DFT results

formula & symmetry & system & experimental value & functional & remark & result \\
\hline
LiNbO3-type MgTiO3 & R3c & - & MgTiO3 (R-3): band gap 3.7 eV (298 K) & evGW@r2SCAN & - & calculated bandgap 6.7 eV \\
Cu$_2$LuLaO$_2$Te$_2$ & #99 & - & - & DFT-PBEsol & - & formation energy per atom -1.8 eV atom⁻¹ \\
NiPS & #156 & - & - & DFT (LDA) & - & formation energy per atom -0.3 eV atom⁻¹ \\
Al$_2$In$_2$P$_3$As & #115 & - & - & GFN1-xTB (tight binding) & - & frequency of the lowest Γ-point optical mode (negative values denote imaginary frequencies) 30.71 cm-1 \\
HgSrBaAs$_2$ & #36 & in the BaSrHgP$_2$ lattice & - & DFT-PBEsol & without LO-TO splitting & highest optical phonon frequency at Γ 190 cm-1 \\
CdMgSeTe & I212121 & - & - & TASK & - & average electron effective mass 0.24 mₑ \\
A15 V3Ir & Pm-3n & +2.4% biaxial strain in the (111) plane & unstrained V3Ir (A15, Pm-3n): band gap 0 eV (a metal, no gap) & DFT-PBEsol & - & calculated bandgap 0.0 eV \\
Na2TlPSe4 & I-42m & - & - & MACE-MPA-0 (machine-learned potential) & - & formation energy per atom -0.6 eV atom⁻¹ \\